DFT results

PBE0-D3(BJ)/SMD//B3LYP-D4 with no outer waters predicts that the aqueous conversion of [La(NO3)(OH)(H2O)6]⁺ (distorted dodecahedral, singlet, ligand bound by 1 O) to [La(NO3)(OH)(H2O)4]⁺ (pentagonal bipyramidal, singlet, ligand bound by 2 O) (balanced by liquid water; ligand, in any protonation state: nitrate) (remark: not checked against measurements) has a standard Gibbs free energy change at 25 °C of -10.4 kJ/mol. DFT (r2SCAN) gives an O atom (bonded to 2 In and 2 Ga; 2.75 Å from the defect) at an O vacancy (charge 0; the missing O was bonded to 1 In and 2 Ga; nearest metals Ga at 1.5 Å, Ga at 1.8 Å, In at 2.9 Å, In at 2.9 Å and Zn at 3.2 Å) in amorphous In-Ga-Zn-O (In:Ga:Zn = 1:2:1) (remark: such values missed their lab check; a learned potential made the glass) an electric quadrupole coupling constant C_Q of the O-17 nucleus of -2.56 MHz and an asymmetry parameter η of the electric field gradient tensor of 0.80.